Simulation summary

r2SCAN+D3(BJ) run on silver tetracyanoborate (AgBC4N4) [P-43m], As-for-N substitution (As_N), 1 of 16 replaced finished: substitution energy = 2.31 eV
LDA run on 4H-SiC [P63mc], Rh substituting for Si (site 2 of 2), 1 in 16 (remark: doubtful: it includes the strain energy of another functional's geometry) finished: substitution energy = 4.26 eV